DFT results

| formula | symmetry | case | functional | remark | electron band mass [m₀] |
|---|---|---|---|---|---|
| trigonal Al2AsInSb2 | P3m1 | - | GGA-PBEsol | doubtful: the gap is so narrow that the bands may be inverted | 0.03 |
| orthorhombic GeO8Si2Sn | Pmmm | - | rSCAN | - | 0.32 |
| WMoSe4 | P-6m2 | -1.2% biaxial strain in the (0001) plane | rev-vdW-DF2 | - | 0.51 |
| hexagonal AlGaIn2O6 | P-6m2 | - | GGA-PBE | - | 0.24 |
| ScAlO3 | R32 | - | LDA | doubtful | 1.79 |
| monoclinic O4TiZr | C2/m | +0.8% [010] uniaxial strain | GGA-PBEsol | - | 2.00 |
| rhombohedral AlAsGa3P3 | R3m | -4.5% biaxial strain in (11-20), no Poisson relaxation | GGA-PBEsol | - | 0.34 |
| monoclinic CdO3Sn | C2/m | -2.4% biaxial strain in (100), no Poisson relaxation | GGA-PBEsol | - | 0.19 |
| monoclinic Mg3O4Zn | C2/m | - | GGA-PBEsol | - | 0.31 |
| tetragonal MgO4Sn3 | P4mm | - | r²SCAN | - | 0.47 |
| rhombohedral AgCsF2 | R-3m | - | r2SCAN+D3(BJ) | - | 0.48 |
| monoclinic Br4Zr | P2/c | biaxially strained by -3% in the (001) plane | r2SCAN+D3(BJ) | doubtful | 3.02 |
| cubic CdIn4MgO8 | F-43m | - | GGA-PBEsol | - | 0.20 |
| trigonal B2CSe | P3m1 | - | GGA-PBE | - | 0.85 |
| Zn3GaAlO6 | R3m | +3% uniaxial strain along [0001] | r²SCAN | - | 0.25 |
| rhombohedral AsBrMg2 | R3m | - | r2SCAN+D3(BJ) | - | 0.19 |